DFT results

## Ta2VCN2 (P3m1), on the lattice of Ta2NbCN2
DFT-PBEsol results
computed band gap: 0.00 eV